DFT results

At the HSE06 hybrid DFT level, SrBi4Ti4O15 in Cmc21 shows a calculated electronic band gap of 4.09 eV.
According to HSE06 hybrid DFT, Mg3CdO4 in I4/mmm, no. 139 has a calculated electronic band gap of 2.81 eV.
According to r2SCAN meta-GGA, Hf12N13 in P-1, no. 2 has a calculated electronic band gap of 0.00 eV.
According to HSEsol, MgGeSb2 in I-42d, no. 122 has a calculated electronic band gap of 1.04 eV.
According to DD-RSH-CAM with spin-orbit coupling, GeSe2 in P2_1/c, no. 14 has a calculated electronic band gap of 2.60 eV. Experimentally, GeSe2 (amorphous) has an optical gap of 2.25 eV.
According to G0W0 with spin-orbit coupling, K3BaSrBi3S8 in R-3m, no. 166 has a calculated electronic band gap of 2.19 eV.
According to r2SCAN meta-GGA, Cr4C3 in C2/m has a calculated electronic band gap of 0.00 eV.
At the DD-r²SCANH with spin-orbit coupling level, BaHSi2B2O8F in P1, no. 1 shows a calculated electronic band gap of 8.22 eV.
At the HSE06 hybrid DFT level, Ag2CdSiSeS3 in Cm, no. 8 shows a calculated electronic band gap of 1.84 eV.
At the r2SCAN meta-GGA level, Cs2CrO4 in Cmc2_1, no. 36 shows a calculated electronic band gap of 3.42 eV.
According to HSE06 hybrid DFT, Se2S7 in P3_1, no. 144 has a calculated electronic band gap of 2.98 eV.
At the r2SCAN meta-GGA level, Mn3Ga2C in P4_132, no. 213 shows a calculated electronic band gap of 0.00 eV.
According to HSE06 hybrid DFT, KTlTe2 in I4/mcm, no. 140 has a calculated electronic band gap of 0.61 eV.
At the G0W0 with spin-orbit coupling level, GaSiAs in Pmn2_1, no. 31 shows a calculated electronic band gap of 1.56 eV.
At the HSE06 hybrid DFT level, In4Se3S3 in I4_1md, no. 109 shows a calculated electronic band gap of 1.62 eV.
According to HSEsol, Ag13In7Ga7IO28 in P3, no. 143 has a calculated electronic band gap of 1.59 eV.
At the HSE06 hybrid DFT level, TeSO5 in P-1, no. 2 shows a calculated electronic band gap of 4.94 eV.
According to HSE06 hybrid DFT, monoclinic As2Se3 has a calculated electronic band gap of 2.22 eV. When it is measured, the band gap is 2.1 eV (crystalline).
At the DD-r²SCANH level, Si6C6H7 in Cm, no. 8 shows a calculated electronic band gap of 5.40 eV.
According to HSE06 hybrid DFT, KVN2 in Cmce, no. 64 has a calculated electronic band gap of 2.15 eV.
According to HSE06 hybrid DFT, RaY2Se4 in Pnma, no. 62 has a calculated electronic band gap of 2.30 eV.
According to HSE06 hybrid DFT, Hf3GeNbO6(AsO4)3 in Cm has a calculated electronic band gap of 4.68 eV.
At the r2SCAN meta-GGA level, CaBeO2 in Cmcm, no. 63 shows a calculated electronic band gap of 4.16 eV.
According to r2SCAN meta-GGA, Sr3Al2As4 in C2/c, no. 15 has a calculated electronic band gap of 1.54 eV.